{"formula": "Nb3Ga2", "sg": "P4/mbm", "case": "(100) surface, 3.5 Å film", "xc": "PBE", "specific surface energy [J/m2]": 2.3}
{"formula": "ordered In0.5Al0.5P0.5Sb0.5(11-20) surface", "sg": "R3m", "case": "d_slab = 8.5 Å", "xc": "r²SCAN", "specific surface energy [J/m2]": 0.6}
{"formula": "AuCu2Sn3(110) surface", "sg": "C2/m", "case": "d_slab = 12.4 Å", "xc": "LDA", "remark": "doubtful: it includes the strain energy of another functional's geometry", "specific surface energy [J/m2]": 1.1}
{"formula": "rutile germanium dioxide(001) surface", "sg": "P4_2/mnm", "case": "d_slab = 4.3 Å", "xc": "rigid-ion Morse (force field)", "specific surface energy [J/m2]": 2.8}
{"formula": "InBi", "sg": "P4/nmm", "case": "(100) surface, 7.3 Å film", "xc": "CHGNet 0.3.0 (machine-learned potential)", "specific surface energy [J/m2]": 0.1}
{"formula": "CuAl3(10-10) surface", "sg": "P-3m1", "case": "d_slab = 7.2 Å", "xc": "PET-OMAD-S (machine-learned potential)", "specific surface energy [J/m2]": 0.8}
{"formula": "ordered Ta0.5Nb0.5P(100) surface", "sg": "Imm2", "case": "d_slab = 5.0 Å", "xc": "PBE", "specific surface energy [J/m2]": 2.7}
{"formula": "EuGe2-type barium disilicide(11-20) surface", "case": "d_slab = 10.1 Å", "xc": "RPBE+D3", "remark": "doubtful: it includes the strain energy of another functional's geometry", "specific surface energy [J/m2]": 0.5}
{"formula": "rhodium(111) surface", "sg": "Fm-3m", "case": "d_slab = 8.7 Å", "xc": "SCAN", "remark": "doubtful: it includes the strain energy of another functional's geometry", "specific surface energy [J/m2]": 2.2}
{"formula": "Mg3Ru2", "sg": "P4132", "case": "(001) surface, 7.0 Å film", "xc": "MACE-MPA-0 (machine-learned potential)", "specific surface energy [J/m2]": 1.4}
{"formula": "CsCl-type LiPd(110) surface", "case": "d_slab = 8.3 Å", "xc": "PBEsol", "specific surface energy [J/m2]": 1.2}
{"formula": "m-lithium zirconate(010) surface", "case": "d_slab = 4.5 Å", "xc": "SevenNet-0 (machine-learned potential)", "specific surface energy [J/m2]": 2.4}
{"formula": "CsCl-type cesium hydride(110) surface", "sg": "Pm-3m", "case": "d_slab = 5.4 Å", "xc": "PBE+D3(BJ)", "remark": "doubtful: it includes the strain energy of another functional's geometry", "specific surface energy [J/m2]": 0.2}
{"formula": "LiAgCl2", "sg": "P4/mmm", "case": "(110) surface, 8.0 Å film", "xc": "PBE", "remark": "doubtful: it includes the strain energy of another functional's geometry", "specific surface energy [J/m2]": 0.0}
{"formula": "TaVN2(100) surface", "sg": "Imm2", "case": "d_slab = 4.3 Å", "xc": "SevenNet-l3i5 (machine-learned potential)", "specific surface energy [J/m2]": 2.7}
{"formula": "VW(100) surface", "sg": "Cmmm", "case": "d_slab = 10.8 Å", "xc": "PET-OMAD-S (machine-learned potential)", "specific surface energy [J/m2]": 3.6}
{"formula": "Cr3Se4(001) surface", "sg": "C2/m", "case": "d_slab = 16.8 Å", "xc": "PBEsol", "specific surface energy [J/m2]": 1.2}
{"formula": "In2AlPAs2(010) surface", "sg": "Cm", "case": "d_slab = 6.2 Å", "xc": "PBE+D3(BJ)", "remark": "doubtful: it includes the strain energy of another functional's geometry", "specific surface energy [J/m2]": 0.8}
{"formula": "Zr2NbCN2(010) surface", "sg": "Imm2", "case": "d_slab = 4.5 Å", "xc": "PBEsol", "specific surface energy [J/m2]": 1.7}
{"formula": "clinopyroxene magnesium metagermanate(001) surface", "sg": "C2/c", "case": "d_slab = 10.2 Å", "xc": "MACE-MPA-0 (machine-learned potential)", "specific surface energy [J/m2]": 1.0}
{"formula": "In3PAsSb", "sg": "Cm", "case": "(010) surface, 6.6 Å film", "xc": "MACE-MPA-0 (machine-learned potential)", "specific surface energy [J/m2]": 0.4}
{"formula": "rock-salt lanthanum arsenide(001) surface", "sg": "Fm-3m", "case": "d_slab = 12.2 Å", "xc": "revPBE", "remark": "doubtful: it includes the strain energy of another functional's geometry", "specific surface energy [J/m2]": 0.5}
{"formula": "Co2NiSi6", "sg": "Immm", "case": "(100) surface, 3.8 Å film", "xc": "PBEsol", "specific surface energy [J/m2]": 1.8}
{"formula": "rock-salt ZrN", "sg": "Fm-3m", "case": "(110) surface, 9.7 Å film", "xc": "PBE", "remark": "doubtful: it includes the strain energy of another functional's geometry", "specific surface energy [J/m2]": 2.6}